At the r2SCAN + SOC level, PdSe [P4<sub>2</sub>/m] (DFT-r2SCAN optimised crystal structure) (remark: its Fermi surface is small, so slight doping could change this greatly; it has a gap, or nearly one, in some functional, so may be no metal) shows a ρλ along the a axis at constant λ of 476 ×10⁻¹⁶ Ω m², a resistivity–mean free path product for transport along c, constant-λ approximation of 419 ×10⁻¹⁶ Ω m² and a ρ·λ (constant-MFP model, with ρ taken as 3/Tr σ) of 456 ×10⁻¹⁶ Ω m².
At the ωB97M-V//r2SCAN+rVV10 level, the etch step *Hf + *OH + HBr(g) → *Hf-Br + H2O(g) (HBr turning OH into H2O; once the site has reacted with 1 HBr) on pristine monoclinic HfO<sub>2</sub>(-111) (1.31 nm² supercell) (remark: not checked against measurements) shows a reaction barrier with respect to the adsorbed reactant of 0.21 eV, a transition-state energy vs. reactants at infinite separation of -0.27 eV and an E<sub>a</sub>,rev (from the adsorbed products) of 0.55 eV.
According to LDA, GaN (wurtzite), Fe content 8.33% of cation sites (zero stress, one Ga<sub>44</sub>Fe<sub>4</sub>N<sub>48</sub> special quasirandom structure (SQS)) (remark: not checked against measurements) has an a of 3.155 Å and a c of 5.142 Å.
According to HSE06, an O vacancy defect paired with a substitutional N impurity at the O site (v<sub>O</sub>–N<sub>O</sub>) in ZrHfO<sub>4</sub> [Pc] (polar orthorhombic phase, Hf and Zr in alternate (001) planes, charge 0, spin 1/2, on the O site with 1 Hf and 2 Zr at a mean 2.11 Å and the O site with 2 Hf and 2 Zr at a mean 2.19 Å, about C1 symmetry, nucleus: O with 2 Zr at 2.14 to 2.16 Å and 2 Hf at 2.14 to 2.28 Å, 2.16 Å from the atom with the most spin) has a ¹⁷O A-tensor eigenvalue of smallest magnitude of -12.9 MHz, a ¹⁷O principal hyperfine coupling constant (middle by magnitude) of -13.0 MHz, an oxygen-17 hyperfine interaction tensor eigenvalue farthest from zero of -19.2 MHz and a core-polarization contribution to the ¹⁷O isotropic hyperfine coupling constant of 1.38 MHz.
At the r2SCAN ΔSCF level, a Ga atom (with a share of the trapped electrons; neighbours O at 1.89, 1.93 and 1.93 Å; nearest metal In at 2.64 Å; 3.13 Å from the defect) at interstitial H (charge -1; as a hydroxyl; nearest metals Ga at 2.4 Å, Zn at 2.6 Å, In at 2.8 Å, Ga at 3.1 Å and Zn at 3.3 Å) in amorphous InGaZnO4 (remark: not checked against measurements; a learned potential made the glass; metals trap two of the electrons, and in HSE06 such forms are almost never as stable as charge +1; includes a lasting rearrangement of the glass; without the cell's charged background, about 0.2 eV higher per unit of positive charge) shows a gallium 2p core-level binding energy minus its mean value in the film without defects of -0.16 eV.
At the r2SCAN+rVV10 level, Rh 6-atom cluster on α-cristobalite SiO<sub>2</sub>(101) with 4.9 F per square nanometre (most stable isomer not lying flat on the surface) shows a shortest intracluster Rh–Rh distance of 2.43 Å, a d<sub>min</sub>(O_surf) of 2.16 Å, a Bader net charge on the supported cluster (positive = electron-deficient) of 0.27 e, a Σm_Hirshfeld over the cluster atoms (spin only) of 7.9 μ_B and a cluster–support adhesion energy, E<sub>adh</sub> (gas-phase cluster fixed in the adsorbed geometry as reference, positive for binding) of 1.60 eV.
According to HSE06-D3(BJ)//r2SCAN+rVV10 with a CCSD(T) cluster correction, the etch step (*N)2(*NH)Si(OH) + HF(g) → (*N)2(*NH)SiF + H2O(g) (HF replacing OH) on (0001) face of beta-Si<sub>3</sub>N<sub>4</sub> carrying 6.0 NH<sub>2</sub> and 6.0 NH groups per square nanometer (cell area 1.50 nm²) (remark: r2SCAN+rVV10 missed its lab check on barriers) has a reaction barrier measured from the adsorbed initial state of 1.75 eV, a relative TS energy (separated reactants = 0) of 1.13 eV and a reverse barrier height measured from the adsorbed product state of 1.82 eV.
At the RPBE on r2SCAN geometries level, Na on Ir's site in Ir [Fm-3m] (remark: not checked against measurements) shows a heat of solution of Na from bulk sodium of 1.63 eV.
At the PBEsol + dilute-defect thermodynamics level, a La vacancy defect (v<sub>La</sub>) in LaSi<sub>2</sub> [I4<sub>1</sub>/amd] (remark: not checked against measurements) shows an effective energy of formation of the defect at low temperature, stoichiometric crystal of 1.02 eV.
According to scalar-relativistic MP2, a free pair of neutral boron and tin atoms (most stable electronic state found, E = 0 for the dissociated atoms) (remark: not checked against measurements) has an interatomic potential at 0.125 Å of 11357.6 eV, an interatomic potential at 0.15 Å of 8279.5 eV, an interatomic potential at 0.2 Å of 4883.7 eV, an interatomic potential at 0.25 Å of 3073.4 eV, an interatomic potential at 0.3 Å of 2019.2 eV and an interatomic potential at 0.35 Å of 1386.6 eV.
At the LAK on r2SCAN geometries level, a Zn atom (bonded to 3 O and 1 H; to 4 O without the defect; 2.20 Å from the defect) at an O vacancy holding two H (charge 0; as two H on metals; the missing O was bonded to 1 In, 1 Ga and 2 Zn; nearest metals Ga at 1.8 Å, Zn at 1.8 Å, Zn at 2.5 Å, In at 2.9 Å and Zn at 3.5 Å) in amorphous InGaZnO_x (In/Ga/Zn molar ratio 1/3/6) (remark: such values missed their lab check; a learned potential made the glass; includes a lasting rearrangement of the glass) shows a C_Q(⁶⁷Zn) of 45.9 MHz.
At the r2SCAN+rVV10 level, an untwisted (0°) bilayer of SnS<sub>2</sub> atop HfS<sub>2</sub> with the stacking sequence AbC AbC (stacking written from the bottom layer up, anion sites capitalized, lattice mismatch fully accommodated by strain) (remark: not checked against measurements) shows a calculated band gap of 1.54 eV.